Simulation summary

Within a mean-field microkinetic model on rev-vdW-DF2 (worse than guessing on published processes), thermal ALD of CoSi2 on Si-terminated CoSi2(111) from Co(iPr-dad)2, then SiCl4, then H2 (doses: 10 Pa for 2 s then 100 Pa for 10 s then 100 Pa for 10 s, with 5 s purges, iPr-dad: 1,4-diisopropyl-1,4-diazabutadiene) (remark: this model missed its lab check; growth from the precursor alone may be false; the model has no sink for the precursor's carbon, so any that stays limits growth; no growth of CoSi2, with solid Si3N4 favoured; that may be false, as this functional puts deposition too far uphill; not yet steady) is found to have a net Co growth per cycle (400 °C) of 0.025 atoms/nm² and a net Si growth per cycle (400 °C) of 0.025 atoms/nm².

an O vacancy–NH complex near the amorphous SiO2/amorphous InGaZnO4 interface (model 2) (depth in a-InGaZnO4 = 0.5 Å, relative to interface 1) was studied in HSE06 (remark: one site in one model; this method missed its lab check), where its isotropic N-14 hyperfine coupling of the atom with the most spin (charge state +1) equals 32.5 MHz.

Within PBEsol on rescaled r²SCAN geometries, a free-standing 1.76 nm thick (111) film of Rh (space group Fm-3m) (8 atomic layers, with 8 F atoms/nm² adsorbed in an ordered layer on the top face) is found to have a density of states at the Fermi level (per atom of the conductor) of 1.37 states/(eV atom).

An O atom (bonded to 1 In, 1 Ga and 1 Zn; to 1 In, 1 Ga and 2 Zn without the defect; 2.52 Å from the defect) at an O vacancy (charge +2; the missing O was bonded to 1 In, 1 Ga and 2 Zn; nearest metals Ga at 1.9 Å, In at 2.1 Å, Zn at 2.5 Å, Zn at 2.5 Å and In at 3.7 Å) in amorphous phase of InGaZnO4 (3 K/ps quench) was studied in LAK on r²SCAN geometries (remark: such values missed their lab check; a learned potential made the glass), where its quadrupole coupling C_Q of ¹⁷O equals 2.81 MHz.